Calculated properties

- Zn2In3AlO8 in R-3m: r2SCAN calculated direct gap Eg,dir 2.288 eV
- ordered Ba₀.₂₅Ca₀.₇₅S in Cmmm: DD-RSH-CAM calculated direct gap Eg,dir 3.834 eV